r2SCAN gives cleavage through a sheet of Al on Ru sites in the (0001) plane of Ru (P63/mmc) (5.26 Al per nm² or 1 per 3 primitive cells of the plane, neutral cell, cut between atomic planes 2.13 Å apart) (remark: not checked against measurements) a change in the rigid work of separation per Al atom (from the pure crystal's) of -1.11 eV, a peak traction (in rigid separation) of 35.5 GPa and a relative change in the peak traction (from the pure crystal's) of -10.4 %.